First-principles data

[HISS] V2WSi6 (0 0 1) (#21), 19.1 Å thin film (remark: doubtful: it includes the strain energy of another functional's geometry): surface formation energy = 2.46 J/m2
[MEAM (force field)] Pt2Ni (0 0 1) (#139), 22.0 Å thin film: surface formation energy = 2.02 J/m2
[r2SCAN] Al2O3 (0 1 0) (#14), 12.0 Å thin film: surface formation energy = 1.34 J/m2 [measured: Al2O3 (phase not stated): mean surface energy 0.905 J/m² (polycrystal)]
[r²SCAN+SOC] Ta2MoN3 (Pmc21), (010) surface, 8.9 Å film (remark: doubtful: it includes the strain energy of another functional's geometry): surface formation energy = 2.98 J/m2
[PET-OMAD-S+D3(BJ) (machine-learned potential)] Hg3ZnTe4 (11-20) (#160), 6.8 Å thin film: surface formation energy = 0.42 J/m2
[HSE06] LaYPd2In4 (0 1 0) (#38), 9.1 Å thin film (remark: doubtful: it includes the strain energy of another functional's geometry): surface formation energy = 1.08 J/m2
[PBEsol] LaPt2Ge (1 1 0) (#62), 7.7 Å thin film: surface formation energy = 1.18 J/m2
[HSE06] Sc2Te3 (0 1 0) (#11), 6.1 Å thin film: surface formation energy = 0.63 J/m2
[r²SCAN+SOC] La2PdIn2 (C2/m), (010) surface, 6.0 Å film: surface formation energy = 0.95 J/m2
[PBEsol] NiSnO3 (10-11) (#148), 8.6 Å thin film: surface formation energy = 1.38 J/m2
[PBEsol+D3(BJ)] LiCN (0 1 0) (#62), 9.1 Å thin film (remark: doubtful: it includes the strain energy of another functional's geometry): surface formation energy = 0.29 J/m2
[PBEsol] Ca3MgIn4 (P4/mmm), (110) surface, 13.1 Å film (remark: doubtful: the cell's symmetry or starting geometry may have kept it from a lower structure): surface formation energy = 0.65 J/m2